bare Si(100), with buckled dimers (p(2×2)), surface Si atom (bonded to 3 Si, and to S of the adsorbate; 0.5 Å below the adsorbate-free surface's top heavy atom; one of 2 alike) beside adsorbed atomic S, coverage 0.85 per nm² by r2SCAN ΔSCF on r2SCAN+rVV10 geometries (remark: its lab check passed, but had no case like this) -> core-level Si 2p3/2 binding energy (from the vacuum level of the adsorbate-free surface, calibrated to one measured line) 104.40 eV, core-level Si 2p3/2 binding-energy shift (relative to the substrate's own line) 0.16 eV, initial-state part of the Si 2p3/2 shift (relative to the substrate's own line) 0.11 eV, final-state (screening) part of the Si 2p3/2 shift (relative to the substrate's own line) 0.05 eV
surface of dried amorphous SiO2, with exposed Si atoms under strain and 1.4 free OH per square nanometre, surface Si atom (bonded to 4 O and H; 1.5 Å below the adsorbate-free surface's top heavy atom) beside intact adsorbed SiHMe3, coverage 0.69 per nm² by r2SCAN ΔSCF on r2SCAN+rVV10 geometries (remark: its lab check passed, but had no case like this; one small patch, and a learned potential made the glass; the surface is metastable, as it has a lower form; at best metastable, as a reacted form is lower) -> core-level Si 2p3/2 binding energy (from the vacuum level of the adsorbate-free surface, calibrated to one measured line) 109.29 eV, core-level Si 2p3/2 binding-energy shift (relative to the substrate's own line) 0.47 eV, initial-state part of the Si 2p3/2 shift (relative to the substrate's own line) 0.90 eV, final-state (screening) part of the Si 2p3/2 shift (relative to the substrate's own line) -0.43 eV